DFT results

Calculations on Pt3Sn4 in R-3m, no. 166 with PBEsol+SOC yield a bulk resistivity at room temperature of 16.0 μΩ-cm.

With DFT-HSE06, we obtain for BaAu2SiSeS3 in P1, no. 1 an electronic contribution to the dielectric constant of 5.80, an index of refraction (n) of 2.41, a birefringence δ of 0.209, a reflectance in the transparent region below the gap of 0.171 and an optical polarizability of 29.1 Å³ per formula unit.

With r²SCAN+SOC, we obtain for IrSF in P3m1, no. 156 (remark: The undoped crystal's own electrons and holes change the coefficient by 10 μV/K or more up to 10¹⁸ per cm³ at 900 K, and the second set's often at heavier doping and lower temperature too. Those values hang on the gap, and on giving electrons and holes the same relaxation time. r2SCAN usually makes a gap too narrow. HSE06 gives these bands a gap of 1.90 eV) a relaxation-time-normalized electrical conductivity of the undoped crystal parallel to the a axis at 600 K of 0.00011 ×10¹⁸ per Ω m s, a relaxation-time-normalized electrical conductivity of the undoped crystal parallel to the a axis at 900 K of 0.0090 ×10¹⁸ per Ω m s, an intrinsic c-axis conductivity normalised by the relaxation time τ at 600 K of 0.00021 ×10¹⁸ per Ω m s and an intrinsic c-axis conductivity normalised by the relaxation time τ at 900 K of 0.014 ×10¹⁸ per Ω m s.

With r²SCAN+SOC, we obtain for hole-type charge carriers in Ba2ZrTiO6 in Fm-3m, no. 225 a thermopower at 300 K for a doping level of 1e+18 cm⁻³ of 743 μV K⁻¹, a thermopower at 300 K for a doping level of 1e+19 cm⁻³ of 545 μV K⁻¹, a thermopower at 300 K for a doping level of 1e+20 cm⁻³ of 348 μV K⁻¹ and a thermopower at 300 K for a doping level of 1e+21 cm⁻³ of 163 μV K⁻¹.